Simulation summary

ruthenium-electrode stack, Ru(0001)/a-HfO2/Ru(0001), with one oxygen vacancy (in the a-HfO2 dielectric, 3.3 Å from the terminating plane of the electrode at interface 2, first shell of 3 Hf, density per area 10.5×10¹³ cm⁻²) was studied in HSE06 (remark: one site in one model; run without spin), where its number of Bader electrons that the electrode gains from the defect equals 0.94.
Within HSE06, N on O's site in a stack of orthorhombic Hf0.5Zr0.5O2 between TiN(111) electrodes with 5.6 more O per nm² (1.5 Å from the electrode's outer plane at interface 1, at a site bonded to 2 Hf + 3 Ti, 6.3×10¹³ per cm²) (remark: one site in one model; run without spin) is found to have a number of Bader electrons that the electrode gains from the defect of -0.41 and a Bader charge of the N atom of -1.87 e.
Within r²SCAN, V_O in TiN(001)/m-HfO2(010)/TiN(001) with 3.7 additional O/nm² (d = 2.0 Å from the electrode's outermost plane, interface 1, 2 Hf + 1 Ti coordination, 9.4×10¹³ cm^-2) (remark: one site in one model; only metastable here) is found to have a number of Bader electrons that the electrode gains from the defect of 0.95 and a shortest distance across the vacancy, Hf-Hf of 3.71 Å.
Within LAK, F substituting for O in a TiN(001)/monoclinic ZrO2(010)/TiN(001) stack (d = 2.0 Å from the electrode's outermost plane, interface 1, 1 Ti + 2 Zr coordination, 9.2×10¹³ cm^-2) (remark: one site in one model) is found to have a number of Bader electrons that the electrode gains from the defect of 0.32 and a Bader charge of the F atom of -0.82 e.
interstitial N in the stack W(110)/amorphous HfO2/W(110), with 6.2 additional O/nm² (1.3 Å from the terminating plane of the electrode at interface 1, density per area 8.8×10¹³ cm⁻²) was studied in PBEsol (remark: one site in one model), where its number of Bader electrons that the electrode gains from the defect equals -1.24 and its Bader charge of the N atom equals -1.55 e.
interstitial N in a stack of amorphous HfO2 and amorphous SiO2 between TiN(001) electrodes with 1.7 more O per nm² (2.1 Å from the electrode's outer plane at interface 1 (with the amorphous HfO2), 8.6×10¹³ per cm²) was studied in HSE06 (remark: one site in one model; the defect moves or rebonds away from this site), where its number of Bader electrons that the electrode gains from the defect equals -1.35 and its Bader charge of the N atom equals -1.66 e.
Within LAK, an O vacancy in an W(110)–a-Al2O3–W(110) sandwich containing 6.2 surplus O atoms per nm² (in the a-Al2O3 dielectric, 3.6 Å from the terminating plane of the electrode at interface 2, first shell of 3 Al, density per area 8.8×10¹³ cm⁻²) (remark: one site in one model; only metastable here; unstable Bader basins) is found to have a number of Bader electrons that the electrode gains from the defect of 0.02.
C on O's site in a stack of monoclinic HfO2(010) between Pt(111) electrodes (d = 1.3 Å from the electrode's outermost plane, interface 1, 2 Hf + 1 Pt coordination, 9.4×10¹³ cm^-2) was studied in r²SCAN (remark: one site in one model; the defect moves or rebonds away from this site), where its number of Bader electrons that the electrode gains from the defect equals 0.25, its length of the C atom's shortest bond, to Pt equals 1.98 Å and its Bader charge of the C atom equals -0.72 e.
F_O in the TiN(001)/a-SiO2/TiN(001) stack with 1.7 excess O per nm² (d = 2.0 Å from the electrode's outermost plane, interface 1, 2 Si + 1 Ti coordination, 8.6×10¹³ cm^-2) was studied in LAK (remark: one site in one model), where its number of Bader electrons that the electrode gains from the defect equals -0.52 and its Bader charge of the F atom equals -0.90 e.
the Si_Hf substitution in the Ti3AlC(001)/amorphous HfO2/Ti3AlC(001) sandwich (3.2 Å from the electrode's outer plane at interface 1, in the amorphous HfO2, at a site bonded to 1 Al + 5 O, 7.2×10¹³ per cm²) was studied in HSE06 (remark: one site in one model; run without spin), where its number of Bader electrons that the electrode gains from the defect equals -0.21 and its Bader charge of the Si atom equals 3.29 e.
Within PBEsol, an O vacancy in a stack of amorphous Al2O3 between Mo(110) electrodes (3.3 Å from the electrode's outer plane at interface 2, in the amorphous Al2O3, at a site bonded to 3 Al, 8.9×10¹³ per cm²) (remark: one site in one model) is found to have a number of Bader electrons that the electrode gains from the defect of 0.79.
O vacancy (V_O) in an MIM stack of amorphous HfO2 with TaN(001) electrodes, 4.8 more O atoms/nm² (d = 2.0 Å from the electrode's outermost plane, interface 1, 2 Hf + 1 Ta coordination, 8.0×10¹³ cm^-2) was studied in HSE06 (remark: one site in one model; includes another atom's leaving its site; only metastable here), where its number of Bader electrons that the electrode gains from the defect equals 1.19.